Computed values

When BaSnO6H6 in No. 14 is calculated with r2SCAN + SOC, the spin-splitting energy ΔE (VB) is 0.00 meV, the VB spin-splitting coefficient α is 0.00 eV Å, the spin splitting of the conduction band is 0.00 meV and the conduction-band spin-splitting coefficient α is 0.00 eV Å. When C4H16Cl6N2Sn in No. 58 is calculated with r2SCAN + SOC, the spin-splitting energy ΔE (VB) is 0.00 meV, the VB spin-splitting coefficient α is 0.00 eV Å, the spin splitting of the conduction band is 0.00 meV and the conduction-band spin-splitting coefficient α is 0.00 eV Å. We ran r2SCAN + SOC on PSe2 in No. 12 and found that its spin-splitting energy ΔE (VB) is 0.00 meV, its VB spin-splitting coefficient α is 0.00 eV Å, its spin splitting of the conduction band is 0.00 meV and its conduction-band spin-splitting coefficient α is 0.00 eV Å. We ran r2SCAN + SOC on TaScSr2S6 in No. 14 and found that its spin-splitting energy ΔE (VB) is 0.00 meV, its VB spin-splitting coefficient α is 0.00 eV Å, its spin splitting of the conduction band is 0.00 meV and its conduction-band spin-splitting coefficient α is 0.00 eV Å. We ran r2SCAN + SOC on KLiSrCl4 in P21/m and found that its spin-splitting energy ΔE (VB) is 0.00 meV, its VB spin-splitting coefficient α is 0.00 eV Å, its spin splitting of the conduction band is 0.00 meV and its conduction-band spin-splitting coefficient α is 0.00 eV Å. When AcBeAlO4 in I-4 is calculated with r2SCAN + SOC, the spin-splitting energy ΔE (VB) is 0.00 meV and the spin splitting of the conduction band is 0.00 meV. When Sr2YBiO6 in P21/c is calculated with r2SCAN + SOC, the spin-splitting energy ΔE (VB) is 0.00 meV, the VB spin-splitting coefficient α is 0.00 eV Å, the spin splitting of the conduction band is 0.00 meV and the conduction-band spin-splitting coefficient α is 0.00 eV Å. When HgTlO in No. 12 is calculated with r2SCAN + SOC, the spin-splitting energy ΔE (VB) is 0.00 meV, the VB spin-splitting coefficient α is 0.00 eV Å, the spin splitting of the conduction band is 0.00 meV and the conduction-band spin-splitting coefficient α is 0.00 eV Å. When Pb4Sn2Ta2O13 in Imm2 is calculated with r2SCAN + SOC, the spin-splitting energy ΔE (VB) is 0.00 meV, the VB spin-splitting coefficient α is 0.10 eV Å, the spin splitting of the conduction band is 0.00 meV and the conduction-band spin-splitting coefficient α is 0.13 eV Å. When SrSbO2I in No. 63 is calculated with r2SCAN + SOC, the spin-splitting energy ΔE (VB) is 0.00 meV, the VB spin-splitting coefficient α is 0.00 eV Å, the spin splitting of the conduction band is 0.00 meV and the conduction-band spin-splitting coefficient α is 0.00 eV Å. We ran r2SCAN + SOC on Li6NClF2 in No. 12 and found that its spin-splitting energy ΔE (VB) is 0.00 meV, its VB spin-splitting coefficient α is 0.00 eV Å, its spin splitting of the conduction band is 0.00 meV and its conduction-band spin-splitting coefficient α is 0.00 eV Å. We ran r2SCAN + SOC on C5H16N2O11S2U in No. 2 and found that its spin-splitting energy ΔE (VB) is 0.00 meV, its VB spin-splitting coefficient α is 0.00 eV Å, its spin splitting of the conduction band is 0.00 meV and its conduction-band spin-splitting coefficient α is 0.00 eV Å.